DFT results

formula	space group	system	method	remark	result
C	Fd-3m	Be on C's site, charge +1, 3 unpaired electrons, no free-carrier scattering	PBEsol (partly with r2SCAN force constants) + T-matrix and Boltzmann transport	the same calculation in r2SCAN missed its lab check on dopants that give free carriers; leaves out scattering by the defect's spin or reorientation; from a small supercell, whose images affect the defect strongly	threshold defect concentration (lowering the lattice thermal conductivity at 300 K by 10%) 3.1e+18 cm⁻³; threshold defect concentration (lowering the lattice thermal conductivity at 300 K by 50%) 4.8e+19 cm⁻³
vapor-phase conversion of Ga(CH3)3 and CF3 into Ga(CH2)(CH3)2 and CHF3 by an abstraction mechanism	-	-	ωB97M-V//ωB97X-D3(BJ)	-	reaction enthalpy at 298 K -30.0 kJ/mol; Gibbs energy of reaction at 100 °C and 1 bar -31.1 kJ/mol; Gibbs energy of reaction at 200 °C and 1 bar -31.9 kJ/mol; Gibbs energy of reaction at 300 °C and 1 bar -32.7 kJ/mol; Gibbs energy of reaction at 400 °C and 1 bar -33.6 kJ/mol